tetragonal Hf1 Nb1 O8 Zr2 [#82], uniaxial strain ∥ [001]: -1% by GGA-PBE -> average volume per atom 11.3 Å3/atom
In$_2$Sr [P6$_3$/mmc] by PET-OMAD-S (machine-learned potential) -> average volume per atom 28.7 Å3/atom